DFT results

## TaO2(NO3) [P2_1/c, No. 14]
r2SCAN+rVV10 results
formation energy per atom: -1.7 eV per atom

## WMo2N [P-1]
r²SCAN results
formation energy per atom: -0.2 eV per atom

## RuO3 [P21/c]
r2SCAN+rVV10 results
formation energy per atom: -0.9 eV per atom

## Ti3CrSn8 [C2, No. 5]
r²SCAN results
formation energy per atom: -0.1 eV per atom

## ZnHfRuO6 [P2_12_12_1, No. 19]
r2SCAN+rVV10 results
formation energy per atom: -2.0 eV per atom

## BaSnMoO6 [P-1, No. 2]
r²SCAN results
formation energy per atom: -2.4 eV per atom

## AlMo4N5 [Pm, No. 6]
r²SCAN results
formation energy per atom: -0.7 eV per atom

## Ca2Ga(CN2)2N [Cmc2_1, No. 36]
r²SCAN results
formation energy per atom: -0.9 eV per atom